Simulation summary

Ge2TiZr(0 1 0) surface [Amm2], d_slab = 5.8 Å | PBEsol | electron work function 3.86 eV
CaGe2Ni2(1 0 0) surface [I4/mmm], d_slab = 8.1 Å | PBE | density of states N(E) averaged over approximately E_F ± 0.2 eV 0.578 states/eV per atom
MoSi4W [P2], Ge replacing Si (site 4 of 8), 1 of 24 replaced | r2SCAN | length of lattice vector a 4.593 Å | lattice constant b 7.957 Å | c-axis lattice parameter 6.604 Å | average distance from the impurity site to the 10 nearest atoms 2.647 Å | volume change per atom 0.540 %
Al4NbTi(0 1 0) surface [Amm2], d_slab = 5.9 Å | revPBE | electron work function 3.82 eV
delta-HfN, neutral Hf vacancy, 32 atoms per supercell | PBEsol | average outward displacement of the defect's nearest neighbors 0.047 Å | max. displacement of host atoms 0.051 Å
TiTaMo2 [Fm-3m], Mg substituting for Ti, 1 in 8 | PET-MAD-S 1.6 (machine-learned potential) | energy of substitution 2.06 eV
HfO4Ti [Pmc2_1] | PBEsol | low-frequency dielectric constant 14.9 [lab value: HfO4Ti (Pbcn): static permittivity = 33.3 (ceramic, quenched (high) form)]
zinc-blende InAs [F-43m], neutral As-on-In antisite, 32-atom cell, As-rich | r2SCAN (remark: doubtful: it includes the strain energy of another functional's geometry) | formation energy E_f 1.32 eV
Bi2S3 [C2/m] | PBE+D3(BJ) | length of lattice vector a 6.953 Å | lattice constant b 4.013 Å | c-axis lattice parameter 9.430 Å | mass density 6.694 g/cm^3 | mean nearest-neighbour (NN) spacing 2.778 Å | average distance between S and its 3 nearest neighbours 2.809 Å [lab value: Bi2S3 (orthorhombic, Pnma): density = 6.78 g/cm³ (298 K)]
GeO8Si2Sn [C2/m], neutral O vacancy (next to 1 Ge, 1 Si and 1 Sn), 36 atoms per supercell | PBEsol | average outward displacement of the defect's nearest neighbors -0.049 Å | max. displacement of host atoms 0.228 Å
CdIn4S8Zn [I-4m2] | PBEsol | length of lattice vector a 7.588 Å | c-axis lattice parameter 10.72 Å
CaMg2S5Sn2 [I4/mmm] | PW91 (remark: doubtful: the gap is so narrow that the bands may be crossed or inverted) | computed energy band gap 0.07 eV